Ag<sub>2</sub>GeMgS<sub>4</sub> (space group I-42m, #121) by DFT-PBEsol (remark: without LO-TO splitting) -> highest zone-center phonon frequency 363 cm-1
Al<sub>3</sub>Au<sub>2</sub> (space group P-3m1, #164) by EAM (force field) (remark: without LO-TO splitting) -> highest zone-center phonon frequency 254 cm-1
Sc2HfS4 (space group Cmmm) by DFT-PBEsol (remark: without LO-TO splitting) -> highest zone-center phonon frequency 357 cm-1
AlCaF<sub>6</sub> (space group Fm-3m, #225), +1.5% uniaxial strain along [111] by DFT (r2SCAN) (remark: without LO-TO splitting) -> highest zone-center phonon frequency 599 cm-1
TaNiCo4 (space group F-43m) by EAM (force field) (remark: without LO-TO splitting) -> highest zone-center phonon frequency 468 cm-1
BiF<sub>5</sub>N<sub>2</sub> (space group Immm, #71), +3.6% shear strain between [010] and [100] by r2SCAN+D3(BJ) (remark: doubtful: the differences between the cells may be largely numerical noise or rounding; without LO-TO splitting) -> highest zone-center phonon frequency 2417 cm-1
Hg<sub>2</sub>Mg<sub>3</sub>Te<sub>5</sub> (space group R3m, #160), at 2 GPa by PET-MAD-S 1.6 (machine-learned potential) (remark: without LO-TO splitting) -> highest zone-center phonon frequency 298 cm-1
Ge<sub>3</sub>NiPd<sub>2</sub>Ti<sub>3</sub> (space group Amm2, #38), +4.5% uniaxial strain along [100], other dimensions held by MACE-MPA-0 (machine-learned potential) (remark: without LO-TO splitting) -> highest zone-center phonon frequency 234 cm-1